Calculated properties

GaN: GaN with 3 N removed, in charge state +2, structure 04b09b
functional: PBEsol
energy from the start: -0.02 eV